Relaxed structures from a DFT study of N on O's site next to Ti on In's site in In2O3 (Ia-3); on the In site with 6 O at a mean 2.19 Å

They can include metastable forms, forms that only their symmetry keeps from distorting, and reference structures, such as a clean host or a free molecule. Many lattices were held, and may come from another functional. Learned potentials proposed many of the starting structures, and made any amorphous part.

A supercell with the defect (63 In, 1 N, 95 O and 1 Ti atoms, charge +3, net moment 1 μB), relaxed in HSE06:
160
Lattice="0 -10.157 -10.157 0 -10.157 10.157 -10.157 0 10.157" pbc="T T T"
In -2.202 -10.146 -7.631
In -0.009 -7.617 -7.27
O -0.959 -11.588 -6.385
O -1.427 -8.818 -6.048
In -2.563 -12.346 -5.107
O -3.625 -8.831 -4.096
O -1.408 -13.874 -3.993
O -4.044 -11.573 -3.726
O -0.975 -6.507 -3.746
O -1.226 -11.255 -3.62
Ti -0.027 -12.73 -3.202
In -2.259 -15.329 -2.601
In -2.874 -10.166 -2.526
In -2.199 -5.079 -2.541
In -5.06 -12.685 -2.198
In -0.017 -7.626 -2.214
O -3.551 -14.213 -1.395
N -0.454 -13.253 -1.351
O -6.418 -11.133 -1.426
O -1.324 -9.235 -1.424
O -4.1 -8.739 -1.344
O -0.971 -3.669 -1.334
O -1.401 -16.454 -0.993
O -3.667 -11.489 -0.956
O -1.417 -6.446 -0.983
In 0.001 -20.3 -0.002
In -5.059 -15.245 0.004
In -7.61 -12.356 -0.002
In -5.099 -10.144 0.003
In -2.568 -7.951 -0.007
In -5.059 -5.097 -0.001
In -0.003 -5.095 -0.002
In -2.547 -2.88 -0.001
In -2.617 -12.966 0.116
In -0.045 -10.065 0.105
O -3.635 -16.566 0.959
O -1.415 -11.468 0.997
O -6.507 -8.817 0.97
O -3.656 -6.419 0.97
O -1.435 -1.332 0.972
O -0.977 -18.873 1.335
O -1.352 -14.241 1.355
O -4.127 -13.82 1.367
O -6.052 -11.582 1.354
O -8.824 -11.131 1.422
O -3.743 -9.188 1.424
O -1.011 -8.688 1.365
O -6.419 -6.049 1.424
O -1.336 -4.106 1.423
O -4.11 -3.654 1.351
In -5.082 -7.618 2.191
In -0.001 -2.539 2.184
In -7.28 -10.157 2.527
In -2.881 -5.078 2.527
In -2.886 -15.238 2.553
In -2.226 -10.137 2.577
In -5.1 -12.696 2.903
In -5.058 -2.542 2.908
O -1.338 -16.193 3.644
O -4.107 -16.66 3.734
O -6.432 -14.267 3.661
O -0.98 -11.579 3.736
O -3.748 -11.142 3.665
O -8.812 -9.19 3.662
O -6.049 -8.74 3.727
O -4.11 -6.496 3.725
O -1.347 -6.05 3.656
O -6.412 -4.094 3.666
O -3.728 -0.963 3.658
O -9.197 -13.805 3.768
O -3.672 -13.895 4.118
O -6.537 -11.484 4.132
O -1.412 -8.817 4.11
O -8.745 -6.42 4.108
O -3.625 -3.749 4.13
In -7.598 -7.937 5.041
In -2.561 -7.3 5.04
In -5.07 -20.3 5.08
In -2.545 -17.424 5.078
In -5.091 -15.25 5.079
In -7.604 -13.036 5.06
In -2.545 -12.363 5.096
In -5.064 -10.154 5.062
In -0.003 -10.167 5.09
In -10.155 -10.124 5.056
In -10.155 -5.069 5.088
In -5.096 -5.082 5.061
In -7.612 -2.873 5.098
O -3.653 -8.819 6.045
O -6.504 -6.418 6.046
O -6.531 -16.565 6.057
O -1.417 -13.894 6.057
O -8.76 -11.533 6.215
O -6.123 -13.821 6.432
O -4.138 -11.584 6.43
O -9.177 -8.74 6.404
O -0.978 -6.496 6.401
O -6.02 -3.653 6.43
O -6.409 -19.342 6.5
O -3.75 -16.209 6.5
O -8.947 -14.16 6.522
O -1.357 -11.128 6.514
O -6.39 -9.165 6.474
O -3.764 -6.07 6.471
O -8.801 -4.109 6.517
In -5.078 -17.776 7.276
In -0.001 -12.696 7.288
In -5.077 -7.617 7.266
In -7.282 -15.236 7.625
In -2.892 -10.154 7.62
In -7.892 -10.069 7.556
In -7.264 -5.081 7.621
In -10.139 -17.764 7.946
In -5.095 -12.709 7.957
O -8.829 -16.158 8.727
O -3.738 -14.26 8.731
O -1.357 -9.123 8.735
O -8.798 -6.115 8.734
O -6.058 -16.66 8.813
O -9.695 -12.271 8.82
O -6.604 -11.185 8.77
O -4.123 -8.737 8.811
O -6.03 -6.494 8.811
O -9.187 -1.41 8.822
O -8.742 -18.947 9.174
O -6.486 -13.912 9.197
O -3.724 -11.497 9.187
O -8.755 -8.943 9.165
O -6.433 -3.738 9.188
In -7.602 -17.435 10.155
In -10.116 -15.275 10.234
In -5.09 -10.14 10.159
In -2.539 -7.942 10.153
In -7.611 -7.286 10.152
In -7.501 -12.44 10.29
O -6.517 -8.822 11.113
O -8.724 -3.748 11.126
O -8.722 -13.909 11.169
O -9.166 -16.678 11.51
O -6.016 -11.562 11.533
O -8.8 -11.146 11.465
O -9.176 -6.521 11.49
O -3.743 -9.171 11.573
O -6.408 -6.059 11.573
In -10.155 -12.694 12.374
In -5.076 -7.616 12.352
In -7.938 -15.254 12.733
In -7.268 -10.15 12.702
In -7.949 -5.084 12.678
In -10.147 -7.616 13.047
O -8.821 -9.208 13.79
O -9.178 -13.808 13.9
O -6.05 -8.732 13.889
O -6.49 -11.496 14.272
O -8.724 -6.424 14.257
In -7.612 -7.973 15.233
In -10.155 -5.126 15.196
O -8.741 -11.498 16.215
O -9.182 -8.727 16.565
In -7.959 -10.156 17.774
